DFT results

Task: estimate the GGA-PBEsol result for berlinite (AlPO4) (P3221).
Answer: length of lattice vector a 4.987 Å, c 11.03 Å, ρ_calc 2.557 g/cc, average nearest-neighbor distance 1.570 Å and shortest interatomic distance involving Al 1.743 Å
Measurements on it find a = 4.942 Å (berlinite, 298 K, X-ray diffraction) and a density of 2.64 g/cm³ (berlinite).